{"compound": "CsRbTl2Hg2S4", "space_group": "P2", "method": "r2SCAN+rVV10", "remark": "doubtful: it relaxed to a cell whose proportions differ from the given one's by over 8%", "mh* (harmonic average over directions) [m_0]": 1.049}
{"compound": "MgHfRuRh", "space_group": "F4̄3m", "method": "AM05", "mean atomic volume [Å^3/atom]": 16}
{"compound": "Ca2LuWO6", "space_group": "C2/m", "method": "hybrid DFT (HSE06)", "remark": "doubtful: the cells may be in different spin or electronic states, so their differences needn't come from the stated change", "minimum optical phonon frequency ω_min at the Γ point (imaginary modes negative) [cm^-1]": 89.80}
{"compound": "ScHfRuPt", "space_group": "F4̄3m", "method": "HISS+SOC", "calculated band gap Eg [eV]": 0.0}
{"compound": "CaHgBr₂", "space_group": "R3̄m", "system": "at the lattice parameters of CaHgI₂", "method": "DFT (PBEsol)", "remark": "without LO-TO splitting", "highest phonon wavenumber at q = 0 (without LO–TO splitting) [cm^-1]": 203}
{"compound": "Ba2AsP7", "space_group": "P1", "method": "SOGGA11-X", "calculated band gap Eg [eV]": 2.7}
{"compound": "Mg3TaNb2Pt6", "space_group": "Cmmm", "method": "MS-PBEl", "mean atomic volume [Å^3/atom]": 16}
{"compound": "Ge₄TeSe₇", "space_group": "P3m1", "method": "DFT (LDA)", "remark": "doubtful: the cell and its end members may not have kept one structure", "ΔE_mix vs. P3̄m1 GeTe₂ and P3̄m1 GeSe₂ [meV atom⁻¹]": 16.54}
{"compound": "AgInRuH6", "space_group": "P312", "method": "SevenNet-0+D3(BJ) (machine-learned potential)", "mean atomic volume [Å^3/atom]": 10}
{"compound": "MgZn3SeTe3", "space_group": "Pmm2", "method": "DFT (r2SCAN)", "static k value": 10}
{"compound": "L21 Ru₂MnGa", "method": "rMS-RPBEl", "remark": "not the ground state", "average DOS within approximately ±0.2 eV of the Fermi level [states/eV per atom]": 0.328, "mean Fermi velocity ⟨vF⟩ [10⁵ m/s]": 3.601, "spin polarisation in the vicinity of the Fermi level [%]": 65.97, "largest local magnetic moment (spin contribution) [Bohr magnetons]": 2.635}
{"compound": "CsYTlInI6", "space_group": "R3", "method": "DFT (r2SCAN)", "mh* (harmonic average over directions) [m_0]": 0.932, "highest Γ-point phonon frequency of the simulation cell [cm^-1]": 150.0, "ΔE_mix vs. R3 CsYTl₂I₆ and R3 CsYIn₂I₆ [meV atom⁻¹]": -0.927}
{"compound": "CdHgZn2Se4", "space_group": "P3m1", "method": "hybrid DFT (HSE06)", "calculated Eg^dir [eV]": 1.085}
{"compound": "Rh₂Cu₃Al₃", "space_group": "P6̄2m", "method": "DFT (PBEsol)", "average DOS within approximately ±0.2 eV of the Fermi level [states/eV per atom]": 0.294, "modulus of rigidity (Hill average) [GPa]": 56.82, "E_VRH [GPa]": 152.2, "elastic constant C11 [GPa]": 225.9, "elastic constant C12 [GPa]": 148.8, "elastic constant C13 [GPa]": 99.70}
{"compound": "La₂CuAsS₅", "space_group": "Ima2", "method": "HISS", "mean atomic volume [Å^3/atom]": 21}
{"compound": "Be₂PN₃", "space_group": "Cmc2₁", "system": "uniaxial strain ε = +1.5% along [001]", "method": "r2SCAN+D3(BJ)-ATM", "mean atomic volume [Å^3/atom]": 8}